Simulation summary

Compound, System, Theory, Remark, Result
Pca2_1 Hf₀.₅Zr₀.₅O₂(111) ferroelectric capacitor with Ir(111) electrodes under short-circuit boundary conditions, "6 cation planes thick, ordered alloy, fcc Ir strained to fit the film, abrupt single-domain model, polarization counted from cubic fluorite, with 1/2 O removed for each outermost cation at its top interface, polarized away from the top interface", r2SCAN+rVV10, not checked against measurements, "out-of-plane polarization P_z of the film's central structure, evaluated at zero field with cubic fluorite as the reference 34.4 μC/cm²; electric displacement D at the film center 35.3 μC/cm²; mid-film ε_⊥ (vs. bulk clamped to the film's in-plane lattice) -0.1 %; bulk ⟨Δz⟩ (mean out-of-plane polar cation–anion offset) 0.17 angstrom"
zinc-blende GaAs, "selenium–vacancy defect pair (SeAs–VGa), charge -1, spin 1/2, about Cs symmetry, nucleus: As with 4 Ga at 2.45 to 2.47 Å, 4.16 Å from the atom with the most spin, mean of 2 alike", HSE, probably depends on the cell's size; the isotropic part lacks core polarization; in a test radical the isotropic part was over 25% off the all-electron value, isotropic part of the ⁷⁵As hyperfine interaction 6.26 MHz; ⁷⁵As anisotropic hyperfine constant b (A∥ = a + 2b) 8.83 MHz
AlN(101̄0) slab with a single H adsorbed on every top-layer N and a single OH on every top-layer Al, "band of the antisymmetric Si-C stretch of CH3 bonded to Si (mixed with the rock of CH3 bonded to Si; 2 modes per cell) at the reacting site after the step O-H* + SiMe3(NMe2) → O-SiMe3* + HNMe2, in-plane cell area of 0.9 nm²", GGA-PBEsol, not checked against measurements; the product may have lower forms, "infrared intensity I_⊥ (per cell, field perpendicular to the surface plane) 0.0 km/mol"
subsurface O (interstitial) at stepped Ir(211), "oxygen overlayer of 15.1 atoms/nm² (11 per cell), most loosely bound atom at its most stable interstitial site 2.15–4.3 Å deep, others left adsorbed", r2SCAN+rVV10 on rescaled rev-vdW-DF2 geometries, the same calculation in rev-vdW-DF2 missed its lab check on pure metals, energy referenced to oxygen adsorbed on the surface 2.03 eV